DFT results

Calculations on an O atom (neighbours Ga at 1.88 Å (which has 4 O), Zn at 1.99 Å (4 O), Zn at 2.00 Å (4 O), Zn at 2.05 Å (4 O); 2.63 Å from the defect) at interstitial H (charge 0; as H on metal; nearest metals Zn at 1.7 Å, In at 2.2 Å, Ga at 2.7 Å, Ga at 3.1 Å and Ga at 3.2 Å) in InGaZnO4 (amorphous) with LAK on r2SCAN geometries (remark: a learned potential made the glass; the structure isn't a minimum in HSE06; this form is never the stable one in HSE06) yield a local s spin magnetization inside the PAW sphere of 0.002 electrons and a p contribution to the atom's net spin in its projector augmented-wave (PAW) sphere of 0.066 electrons.